| Crystal | Space group | System | Theory | Remark | CBM effective mass [m0] | lab value |
|---|---|---|---|---|---|---|
| ordered Zr0.25Hf0.75O2 | C2/m | at 6 GPa | PBE | - | 0.80 | - |
| ordered MoS1.5Se0.5 | - | two-dimensional crystal, +1% biaxial strain in its plane | SCAN | - | 0.41 | - |
| Ca2 O6 Se1 Te1 | Pm | - | PBEsol | - | 1.67 | - |
| barium aluminum tantalate | P4/mmm | -2% biaxial strain in the (001) plane | r2SCAN | doubtful | 0.42 | - |
| ordered Ge0.5Si0.5O2 | C2 | +3% uniaxial strain along [001] | PBEsol | - | 0.62 | - |
| Al1 In1 O3 | P63/mmc | -1.5% biaxial strain in the (0001) plane | PBEsol | - | 0.27 | - |
| Sn3GeSi2N8 | Pm | +2% biaxial strain in the (100) plane | LDA | - | 0.24 | - |
| K2 Nb1 O6 Ta1 | R3m | - | PBEsol | - | 0.47 | - |
| Ge6 Si5 Sn1 | P-4m2 | +2.25% shear strain between [110] and [001] | PBE | doubtful: the gap is so narrow that the bands may be inverted | 0.13 | - |
| ScInGa2O6 | R3 | +1.5% biaxial strain in the (0001) plane | r2SCAN | - | 0.30 | - |
| C2 Ga1 Nb1 | P63mc | - | PBE | - | 0.47 | - |
| Al1 O6 Sb2 Sc1 | C2/m | - | PW91 | - | 0.22 | - |
| Mo2 S6 W1 | - | two-dimensional crystal, +3.6% biaxial strain in its plane | RPBE+SOC | - | 0.35 | - |
| magnesium metasilicate | C2/m | +2.25% uniaxial strain along [010], other dimensions held | PBE | - | 0.42 | - |
| H4 K1 N2 Na1 | Pm | at 3 GPa | PBE | - | 0.41 | - |
| Ag1 Cs1 F6 In1 Rb1 | F-43m | - | PBE | - | 0.44 | - |
| SiO2 | Ima2 | +1.5% biaxial strain in the (001) plane | r2SCAN | - | 0.60 | SiO2 (amorphous): electron mass 0.5 m_e (film, tunnelling effective mass, thermally grown thin oxide, Fowler-Nordheim tunnelling) |
| F2 H1 In1 | P4/mmm | - | PBEsol+D3(BJ) | - | 0.28 | - |
| Bi2 Ge1 Te4 | - | two-dimensional crystal | PW91 | - | 0.11 | - |
| Ba3 Hf1 O9 Ti2 | Pmm2 | +0.8% biaxial strain in the (001) plane | r2SCAN | - | 0.90 | - |
| AgZn2GaO4 | P2/m | at 4 GPa | PBEsol | - | 0.43 | - |
| F6 Mn1 Na2 | Fm-3m | - | r2SCAN | - | 1.93 | - |
| C1 Cl2 P2 Sr2 | C2/m | -3% biaxial strain in the (001) plane | PW91 | - | 2.24 | - |
| ordered Ga0.6Al0.4P | R3m | - | r2SCAN | - | 0.36 | - |
| K2HfF6 | C2/c | - | PBEsol | doubtful | 2.24 | - |
| Ga4 N1 P3 | P-4m2 | +4.5% shear strain between [100] and [001] | r2SCAN | - | 0.14 | - |
| monoclinic wolframite scandium niobate | - | +2% biaxial strain in the (001) plane, other dimensions held | r2SCAN | - | 1.68 | - |
| YAlO3 | R3m | - | PBEsol | - | 0.63 | - |
| 6H-SiC | P63mc | -0.5% uniaxial strain along [11-20] | WC | doubtful: the k-points may have missed a band edge, or a crossing of bands | 0.50 | unstrained SiC (6H, P63mc): electron mass 0.61 m_e |
| In1 K1 Te2 | I4/mcm | - | GLLB-SC | - | 0.32 | - |
| GeBiSbTe4 | - | sheet, -0.5% biaxial strain in its plane | revPBE | - | 0.10 | - |
| Ca1 Cd1 Cl4 | P2/m | - | PBE+D3(BJ) | - | 0.49 | - |